First-principles data

At the DFT-PBE level, La7Mn2Al in P4/mbm shows a lattice parameter along the a axis of 12.42 Å and a c-axis length of 3.977 Å. At the DFT-r2SCAN level, Pb<sub>3</sub>SeTe<sub>4</sub>Zn<sub>2</sub> in C2/m, monoclinic (+1.6% uniaxial strain along [100]) shows a lattice parameter along the a axis of 17.12 Å, a lattice parameter b of 4.432 Å, a c-axis length of 11.21 Å, a ρ of 6.838 g cm⁻³, an average distance from each atom to its closest neighbor of 2.731 Å and a shortest Zn–neighbor distance in the first coordination shell of 2.565 Å. According to DFT-PBE, the titanium lead tantalum oxide TiPb<sub>2</sub>TaO<sub>6</sub> in P4/mmm, tetragonal (at 12 GPa) has a lattice parameter along the a axis of 3.956 Å, a c-axis length of 7.912 Å, a ρ of 9.914 g cm⁻³, an average distance from each atom to its closest neighbor of 2.116 Å and an average nearest-neighbor distance at the 6-coordinate Ti site of 1.975 Å. At the DFT-PBE level, the Ti-Co-Ir-Al compound TiCoIrAl in Pmmm, orthorhombic (+1% biaxial strain in the (010) plane) shows a lattice parameter along the a axis of 3.332 Å, a lattice parameter b of 3.998 Å, a c-axis length of 4.117 Å, a ρ of 9.869 g cm⁻³, an average distance from each atom to its closest neighbor of 2.602 Å and a shortest Al–neighbor distance in the first coordination shell of 2.602 Å. At the PBE+D3(BJ) level, CdI2-type HfS<sub>2</sub> (+1% uniaxial strain along [11-20]) shows a lattice parameter along the a axis of 3.602 Å, a c-axis length of 5.746 Å, a ρ of 6.202 g cm⁻³, an average distance from each atom to its closest neighbor of 2.534 Å, a shortest S–neighbor distance in the first coordination shell of 2.534 Å and a distance from S to its farthest first-shell neighbor of 2.542 Å. In the lab, unstrained HfS2 (hexagonal, P-3m1) shows a = 3.64 Å and a density of 6.03 g/cm³ (theoretical density). According to DFT-r2SCAN, FePdSi4 in R-3m (-0.75% biaxial strain in the (0001) plane) has a lattice parameter along the a axis of 3.722 Å, a c-axis length of 21.05 Å, a ρ of 5.417 g cm⁻³, an average distance from each atom to its closest neighbor of 2.300 Å, a shortest Si–neighbor distance in the first coordination shell of 2.227 Å and a distance from Si to its farthest first-shell neighbor of 2.729 Å. At the PBE+D3(BJ) level, trigonal ReMo3S5Se3 in P3m1 shows a lattice parameter along the a axis of 3.212 Å, a c-axis length of 24.38 Å, a ρ of 6.645 g cm⁻³, an average distance from each atom to its closest neighbor of 2.430 Å, a shortest S–neighbor distance in the first coordination shell of 2.388 Å and a distance from S to its farthest first-shell neighbor of 2.404 Å. At the DFT-r2SCAN level, the calcium strontium titanium oxide CaSrTi<sub>2</sub>O<sub>6</sub> in Amm2, orthorhombic (-1% biaxial strain in the (001) plane) shows a lattice parameter along the a axis of 7.657 Å, a lattice parameter b of 5.441 Å, a c-axis length of 5.582 Å, a ρ of 4.562 g cm⁻³, an average distance from each atom to its closest neighbor of 2.009 Å and a shortest Ti–neighbor distance in the first coordination shell of 1.857 Å. At the PBE+D3(BJ) level, Ga<sub>4</sub>SSe<sub>3</sub> in P3m1, trigonal shows a lattice parameter along the a axis of 3.729 Å, a c-axis length of 15.72 Å, a ρ of 4.805 g cm⁻³, an average distance from each atom to its closest neighbor of 2.436 Å, a shortest Ga–neighbor distance in the first coordination shell of 2.384 Å and a distance from Ga to its farthest first-shell neighbor of 2.465 Å. According to DFT-PBEsol, the gold thallium telluride AuTlTe<sub>2</sub> in I-4m2, tetragonal (-0.75% biaxial strain in the (001) plane) has a lattice parameter along the a axis of 3.724 Å, a c-axis length of 16.36 Å, a ρ of 9.608 g cm⁻³, an average distance from each atom to its closest neighbor of 2.862 Å, a shortest Au–neighbor distance in the first coordination shell of 2.679 Å and a distance from Au to its farthest first-shell neighbor of 2.679 Å. At the DFT-PBE level, face-centered cubic Nb shows a lattice parameter along the a axis of 4.214 Å, a ρ of 8.248 g cm⁻³ and an average distance from each atom to its closest neighbor of 2.980 Å. Experiment gives Nb (cubic, Im-3m) a density of 8.57 g/cm³ (298 K). At the DFT-PBE level, Ni3Cu3Sn2 in Pm shows a lattice parameter along the a axis of 4.558 Å, a lattice parameter b of 4.346 Å, a c-axis length of 5.526 Å, a ρ of 9.164 g cm⁻³, an average distance from each atom to its closest neighbor of 2.586 Å and a cell angle beta (conventional cell) of 90.10 °.